First-principles data

Within TPSS, Cr3C2 in Cmcm is found to have a density of states N(E) averaged over approximately E$_F$ ± 0.2 eV of 0.736 states/eV per atom.
Within TM, Cr1 Pt5 in P4/mmm is found to have a density of states N(E) averaged over approximately E$_F$ ± 0.2 eV of 1.203 states/eV per atom, a spin polarisation in the vicinity of the Fermi level of 8.63 % and a largest local magnetic moment (spin contribution) of 0.964 Bohr magnetons.
Within r2SCAN, C1 Ti6 in P-31m is found to have a density of states N(E) averaged over approximately E$_F$ ± 0.2 eV of 0.744 states/eV per atom.
Within PBEsol, C1 Sb2 Sc4 in I4/mmm is found to have a density of states N(E) averaged over approximately E$_F$ ± 0.2 eV of 0.892 states/eV per atom, a G$_{Hill}$ of 44.43 GPa, an E$_{Hill}$ of 113.7 GPa, a C$_{11}$ of 183.8 GPa, a C$_{12}$ of 27.62 GPa and a C$_{13}$ of 39.80 GPa.
Cd2 Se1 Te1 in P4/nmm was studied in TASK, where its density of states N(E) averaged over approximately E$_F$ ± 0.2 eV equals 0.109 states/eV per atom.
Within LDA, Cd1 Te5 Zn4 in R-3m (remark: doubtful) is found to have a density of states N(E) averaged over approximately E$_F$ ± 0.2 eV of 0.429 states/eV per atom.
Within PBEsol, MnP-type MoAs in Pnma is found to have a density of states N(E) averaged over approximately E$_F$ ± 0.2 eV of 0.578 states/eV per atom.
Mg1 O2 Sc6 Zn1 in Fm-3m (+1.6% biaxial strain in the (110) plane) was studied in r2SCAN, where its density of states N(E) averaged over approximately E$_F$ ± 0.2 eV equals 0.499 states/eV per atom, its strain energy equals 6.094 meV/atom and its mean biaxial stress (tension positive) equals 3.422 GPa.
Cu8SnGe in P422 (-0.5% uniaxial strain along [110]) was studied in PBEsol+SOC, where its density of states N(E) averaged over approximately E$_F$ ± 0.2 eV equals 0.280 states/eV per atom, its strain energy equals 0.122 meV/atom and its σ (uniaxial, tension positive) equals -0.605 GPa.
Al2 Pd2 Pt1 in C2 was studied in HSE06, where its density of states N(E) averaged over approximately E$_F$ ± 0.2 eV equals 0.164 states/eV per atom.
Co5 Hf1 in F-43m was studied in PBEsol, where its density of states N(E) averaged over approximately E$_F$ ± 0.2 eV equals 1.275 states/eV per atom, its spin polarisation in the vicinity of the Fermi level equals -69.92 %, its G$_{Hill}$ equals 86.92 GPa, its E$_{Hill}$ equals 229.6 GPa, its C$_{11}$ equals 314.3 GPa and its C$_{12}$ equals 163.1 GPa.
Within PBEsol, As1 Cs2 Hg2 P1 Rb2 in Pm is found to have a density of states N(E) averaged over approximately E$_F$ ± 0.2 eV of 0.239 states/eV per atom.